At the r2SCAN+rVV10 level, TaRuS$_4$ (Amm2, No. 38) shows a layer thickness d (between outermost atomic centres) of 3.13 Å, a repeat distance per layer in the bulk of 6.13 Å and a distance of closest approach between atoms of different layers of 3.51 Å.
According to r2SCAN+rVV10, C14H10MnN6Ni (C2/m) has a layer thickness d (between outermost atomic centres) of 11.04 Å, a repeat distance per layer in the bulk of 7.38 Å and a distance of closest approach between atoms of different layers of 2.38 Å.
According to r2SCAN+rVV10, MnIn$_2$Se$_2$S$_2$ (R3m, No. 160) has a layer thickness d (between outermost atomic centres) of 9.71 Å, a repeat distance per layer in the bulk of 12.24 Å and a distance of closest approach between atoms of different layers of 3.10 Å.
According to r2SCAN+rVV10, PdV2Te6 (C2/m) has a layer thickness d (between outermost atomic centres) of 3.68 Å, a repeat distance per layer in the bulk of 6.07 Å and a distance of closest approach between atoms of different layers of 3.71 Å.
According to r2SCAN+rVV10, Er2Te5O13 (P-1) has a layer thickness d (between outermost atomic centres) of 10.73 Å, a repeat distance per layer in the bulk of 10.42 Å and a distance of closest approach between atoms of different layers of 2.70 Å.
At the r2SCAN+U+rVV10 level, Co$_3$MnO$_8$ (R$\bar{3}$m, No. 166) shows a layer thickness d (between outermost atomic centres) of 1.89 Å, a monolayer strain on release from the crystal of -0.2 %, a repeat distance per layer in the bulk of 4.38 Å and a distance of closest approach between atoms of different layers of 2.97 Å.
According to r2SCAN+rVV10, TlInF$_2$ (P4mm, No. 99) has a layer thickness d (between outermost atomic centres) of 2.92 Å, a monolayer strain on release from the crystal of -0.2 %, a repeat distance per layer in the bulk of 5.14 Å and a distance of closest approach between atoms of different layers of 3.57 Å.
According to r2SCAN+rVV10, YFe (P6$_3$/mmc, No. 194) has a layer thickness d (between outermost atomic centres) of 3.69 Å, a monolayer strain on release from the crystal of 1.2 %, a repeat distance per layer in the bulk of 7.15 Å and a distance of closest approach between atoms of different layers of 3.95 Å.
At the r2SCAN+rVV10 level, PdSeS (P2$_1$2$_1$2$_1$, No. 19) shows a layer thickness d (between outermost atomic centres) of 1.49 Å, a repeat distance per layer in the bulk of 3.82 Å and a distance of closest approach between atoms of different layers of 3.27 Å.
According to r2SCAN+rVV10, BaSe2O5 (C2/c) has a layer thickness d (between outermost atomic centres) of 3.41 Å, a repeat distance per layer in the bulk of 5.84 Å and a distance of closest approach between atoms of different layers of 2.72 Å.
At the r2SCAN+rVV10 level, UIClF (R3m, No. 160) shows a layer thickness d (between outermost atomic centres) of 3.94 Å, a monolayer strain on release from the crystal of 0.0 %, a repeat distance per layer in the bulk of 7.06 Å and a distance of closest approach between atoms of different layers of 3.96 Å.
According to r2SCAN+rVV10, Co$_2$TaSe$_3$ (P2$_1$/m, No. 11) has a layer thickness d (between outermost atomic centres) of 3.55 Å, a monolayer strain on release from the crystal of 0.0 %, a repeat distance per layer in the bulk of 6.21 Å and a distance of closest approach between atoms of different layers of 3.65 Å.